1. Al4BPAs4 in Imm2: r²SCAN electron effective mass m* 0.33 m₀
2. RbYbS2 in P63/mmc: r²SCAN electron effective mass m* 0.53 m₀
3. IrRh3Ni12 in Imm2: PBEsol mean atomic volume 12.6 A^3/atom
4. Cd3MgS2Te2 in R3m: r2SCAN+rVV10 electron effective mass m* 0.14 m₀
5. MoVS4 in R3m: rev-vdW-DF2 unit cell dimension a 3.168 angstrom, lattice constant c 35.82 angstrom, mass per unit volume 4.403 g/cm^3, mean nearest-neighbour distance 2.379 angstrom
6. Hf2S2SeTe in Cm, at 4 GPa: r2SCAN+D3(BJ) longest Te–neighbour distance in the first coordination sphere 2.839 angstrom, (V − V0)/V0 -9.459 %
7. Ag2N2C2SO in Pm: SevenNet-l3i5+D3(BJ) (machine-learned potential) mean atomic volume 16.9 A^3/atom
8. MoPd7 in I4/mmm, -2.25% biaxial strain in the (100) plane: LDA calculated energy band gap 0.00 eV
9. SnPb4S2Te3 in I4mm, +1.6% biaxial strain in the (001) plane, other dimensions held: PBEsol energy relative to the unstrained structure 5.885 meV per atom, mean biaxial stress (tension positive) 1.917 GPa
10. Ca4H6BrCl in C2/m: B3PW91 calculated energy band gap 3.06 eV
11. Ba3ZrTi2O9 in Amm2: r²SCAN electron effective mass m* 0.70 m₀
12. Pb2CdBeS4 in P3m1: PBEsol harmonic mean of the directional hole effective masses 1.014 m₀
13. orthorhombic cesium lead bromide in Pnma: PBE0-1/3 calculated smallest valence-to-conduction band gap at the same k-point 5.109 eV
14. A15 Cr3Ru: r²SCAN Poisson's ratio (Hill) 0.330, polycrystalline longitudinal sound velocity 7.011 km/s, S-wave velocity of the polycrystalline material 3.534 km/s, Debye temperature from elastic wave velocities 513.8 K
15. CsGaCl3 in Pm-3m, started as Pm-3m: LDA mean atomic volume 25.3 A^3/atom
16. BaMgCu2P2 in P-3m1, +1.5% biaxial strain in the (10-10) plane: HSE06 calculated energy band gap 0.00 eV
17. Cu5AuAg2In6Sn2 in Fmm2, -1.2% biaxial strain in the (010) plane: r²SCAN (remark: doubtful) electronic DOS in a window of about ±0.4 eV centered on the Fermi energy 0.296 states/eV per atom, energy relative to the unstrained structure 2.012 meV per atom
18. Ba2RuZnO6 in I4/mmm, on the lattice of Sr2RuZnO6: PBEsol+SOC net magnetic moment μ 0.19 Bohr magnetons per atom
19. C10F8N2 in P21/c: r2SCAN+D3(BJ) mean atomic volume 13.2 A^3/atom
20. ScHf2As in Cmcm: r²SCAN mass per unit volume 9.665 g/cm^3, mean nearest-neighbour distance 2.752 angstrom, unit cell dimension a 3.552 angstrom, b 10.68 angstrom, lattice constant c 8.641 angstrom, mean Hf-site bond distance (CN = 10) 3.048 angstrom
21. CuCr5Se8 in F-43m, +2.4% biaxial strain in the (001) plane, other dimensions held: PBEsol electronic DOS in a window of about ±0.4 eV centered on the Fermi energy 0.312 states/eV per atom, degree of spin polarisation around EF 94.20 %, maximum local spin moment 3.354 Bohr magnetons, energy relative to the unstrained structure 11.80 meV per atom, mean biaxial stress (tension positive) 3.885 GPa
22. B20 chromium monogermanide in P213, -1% biaxial strain in the (001) plane: PBEsol net magnetic moment μ 0.35 Bohr magnetons per atom
23. AlB2-type vanadium diboride in P6/mmm, -1.6% biaxial strain in the (0001) plane: PBEsol lowest q = 0 optical phonon frequency ν_opt (minus sign if imaginary) 501.1 1/cm
24. LaVSe4 in I41/a: optPBE-vdW harmonic mean of the directional hole effective masses 1.228 m₀, Hill-averaged shear modulus GH 12.52 GPa, modulus of elasticity (Hill average) 34.73 GPa, C11 72.28 GPa, C12 42.87 GPa
25. Cd2HgZnS4 in Pm, Pm order with 46% unlike pairs: r²SCAN unit cell dimension a 6.685 angstrom, b 4.060 angstrom, lattice constant c 7.077 angstrom, mass per unit volume 5.351 g/cm^3, mean nearest-neighbour distance 2.442 angstrom
26. germane in P212121: LDA absorption edge at α = 10 μm⁻¹ 5.950 eV, power reflection coefficient at 589 nm 7.663 %, RI at 589 nm 1.766, extinction coefficient at 589 nm 0.000, RI at 193 nm 2.979, extinction coefficient at 193 nm 1.059
27. IrNi4CuAl4 in Cm: PET-OMat-S (machine-learned potential) bulk modulus 170 GPa
28. niobium disulfide in I41/a: r²SCAN mean atomic volume 20.6 A^3/atom
29. Ta3MnFe2 in P4/mmm: PET-OMat-S (machine-learned potential) (remark: without LO-TO splitting) ω_max(Γ) 243 1/cm
30. W3MoO12 in I4mm, -2.4% uniaxial strain along [100]: PBEsol calculated energy band gap 0.32 eV
31. PbGeSO6 in P312: MACE-MPA-0 (machine-learned potential) mean atomic volume 12.3 A^3/atom
32. CuGeF4 in C2/c, at 9 GPa: PBEsol maximum local spin moment 0.556 Bohr magnetons